a single Ni adatom at an A step (with a square microfacet) of Pt(111)
functional: transition-state theory on RPBE with PBEsol's prefactor
remark: the same calculation in r2SCAN+rVV10 missed its lab check on barriers
rate per path of hopping on the terrace (25 °C): 5.5e+08 s⁻¹
rate per path of hopping on the terrace (100 °C): 3.1e+09 s⁻¹
rate per path of hopping on the terrace (250 °C): 2.2e+10 s⁻¹
rate per path of hopping on the terrace (400 °C): 6.6e+10 s⁻¹